Computed values

- Pd<sub>2</sub>AgAuZn (No. 63): r2SCAN meta-GGA average DOS within approximately ±0.4 eV of the Fermi level 0.248 states/eV per atom, G<sub>H</sub> 46.08 GPa, VRH-averaged elastic modulus E 125.2 GPa, energy relative to the composition-weighted average of Pd<sub>2</sub>Au<sub>2</sub>Zn and Pd<sub>2</sub>Ag<sub>2</sub>Zn in their I4/mmm forms -21.31 meV/atom, ν<sub>H</sub> 0.358, longitudinal wave speed c<sub>L</sub> in a polycrystal 4.080 km s⁻¹